LDA run on C4Si3Ta (P3m1, #156) finished: atomic volume = 11 Å^3/atom
PET-MAD-S 1.6 (machine-learned potential) run on NaAlO2 (sodium metaaluminate) (Fd-3m, #227) finished: atomic volume = 16 Å^3/atom
PBE run on Mg2TiSiO6 (R3), +3% uniaxial strain along [0001] finished: atomic volume = 10 Å^3/atom
optB86b-vdW run on half-Heusler MgNiBi (F-43m) finished: atomic volume = 20 Å^3/atom
MACE-MPA-0+D3(BJ) (machine-learned potential) run on CO4Si (C2, #5) finished: atomic volume = 14 Å^3/atom
r2SCAN run on CaCu5 (P6/mmm, #191), (0001) plane strained biaxially by +1.5% finished: atomic volume = 15 Å^3/atom
RPBE run on CTaW (P3m1, #156) finished: atomic volume = 13 Å^3/atom
PBEsol run on Fe2PdPt (P4/mmm, #123), (100) plane strained biaxially by -2% finished: atomic volume = 13 Å^3/atom